Calculations on SrTiF₅ (space group C2/c) (at 6 GPa) with r2SCAN+D3(BJ) yield a largest local spin magnetic moment μ_spin of 0.741 μB.